Calculated properties

- PbB<sub>2</sub>S<sub>4</sub> [No. 97]: MACE-MPA-0 (machine-learned potential) mean atomic volume 19.6 Å³ per atom
- Ge<sub>2</sub>CdS<sub>2</sub>Te [No. 164]: MACE-MPA-0 (machine-learned potential) mean atomic volume 22.8 Å³ per atom
- Pb<sub>4</sub>Mg<sub>2</sub>Se<sub>5</sub>Te [No. 164]: r2SCAN+SOC mean atomic volume 27.4 Å³ per atom
- VCr<sub>5</sub> [No. 65]: PET-OMat-S (machine-learned potential) mean atomic volume 11.8 Å³ per atom